DFT results

With r2SCAN+rVV10 on rev-vdW-DF2 geometries, we obtain for an ordered monolayer of the amine C18H39N (R-NH2 → RNH2*, R = octadecyl) on adsorbate-free Cu(100) surface (5.26 molecules per nm², 2 per cell) (remark: not checked against measurements) a work function of the uncoated surface of 4.67 eV.
With optB88-vdW on rev-vdW-DF2 geometries, we obtain for an ordered monolayer of the phosphonic acid C6H6F9O3P (R-PO(OH)2 → RPO3H* + ½ H2, R = 1H,1H,2H,2H-perfluorohexyl) on adsorbate-free W(110) surface (2.36 molecules per nm², 1 per cell) (remark: not checked against measurements; noisy by about 0.05 eV) a work function of the uncoated surface of 5.05 eV.
Calculations on an ordered monolayer of the thiol C8H18S (R-SH → RS* + ½ H2, R = octyl) on bare Ru(0001) (4.54 molecules per nm², 2 per cell) with optB88-vdW on rev-vdW-DF2 geometries (remark: not checked against measurements; noisy by about 0.05 eV) yield a work function of the uncoated surface of 5.32 eV.
Calculations on an ordered monolayer of the thiol C11H24S (R-SH → RS* + ½ H2, R = undecyl) on adsorbate-free Au(111) surface (5.49 molecules per nm², 2 per cell) with optB88-vdW on rev-vdW-DF2 geometries (remark: not checked against measurements; noisy by about 0.05 eV; without the herringbone reconstruction) yield a work function of the uncoated surface of 5.49 eV.
With optB88-vdW on rev-vdW-DF2 geometries, we obtain for an ordered monolayer of the thiol C4H10S (R-SH → RS* + ½ H2, R = butyl) on bare Ir(111) (4.49 molecules per nm², 2 per cell) (remark: not checked against measurements; noisy by about 0.05 eV) a work function of the uncoated surface of 5.77 eV.
Calculations on an ordered monolayer of the thiol C11H24S (R-SH → RS* + ½ H2, R = undecyl) on adsorbate-free Ag(111) surface (5.56 molecules per nm², 2 per cell) with BEEF-vdW on rev-vdW-DF2 geometries (remark: not checked against measurements) yield a work function of the uncoated surface of 4.65 eV.
With optB88-vdW on rev-vdW-DF2 geometries, we obtain for an ordered monolayer of the thiol C12H23F3S (R-SH → RS* + ½ H2, R = 12,12,12-trifluorododecyl) on adsorbate-free Mo(110) surface (4.09 molecules per nm², 2 per cell) (remark: not checked against measurements; noisy by about 0.05 eV) a work function of the uncoated surface of 4.85 eV.
Calculations on an ordered monolayer of the thiol C11H24S (R-SH → RS* + ½ H2, R = undecyl) on bare (100)-oriented TiN surface (4.48 molecules per nm², 2 per cell) with optB88-vdW on rev-vdW-DF2 geometries (remark: not checked against measurements; noisy by about 0.05 eV) yield a work function of the uncoated surface of 3.18 eV.
Calculations on an ordered monolayer of the carboxylic acid C19H38O2 (R-COOH → RCOO* + ½ H2, R = octadecyl) on adsorbate-free Ta(110) surface (3.72 molecules per nm², 2 per cell) with r2SCAN+rVV10 on rev-vdW-DF2 geometries (remark: not checked against measurements) yield a work function of the uncoated surface of 5.02 eV.
With optB88-vdW on rev-vdW-DF2 geometries, we obtain for an ordered monolayer of the sulfonic acid C12H26O3S (R-SO3H → RSO3* + ½ H2, R = dodecyl) on adsorbate-free Co(0001) surface (3.81 molecules per nm², 1 per cell) (remark: not checked against measurements; noisy by about 0.05 eV) a work function of the uncoated surface of 5.23 eV.
With optB88-vdW on rev-vdW-DF2 geometries, we obtain for an ordered monolayer of the thiol C12H26S (R-SH → RS* + ½ H2, R = dodecyl) on bare Pt(111) (4.28 molecules per nm², 2 per cell) (remark: not checked against measurements; noisy by about 0.05 eV) a work function of the uncoated surface of 6.00 eV.